{"compound": "layered hexagonal (held flat) AlN with Ca on 8.33% of the cation sites and Zr on 8.33% of the cation sites", "system": "clamped to the wurtzite phase's (0001) plane at +2% biaxial strain, one quasi-random Al40Ca4Zr4N48 cell", "method": "HSE06 on r²SCAN+rVV10 geometries", "remark": "not checked against measurements", "highest occupied level with respect to that of the wurtzite film, using the anions for alignment [eV]": 0.78, "E_CBM − E_CBM(wurtzite film), aligned at the anions [eV]": -0.03}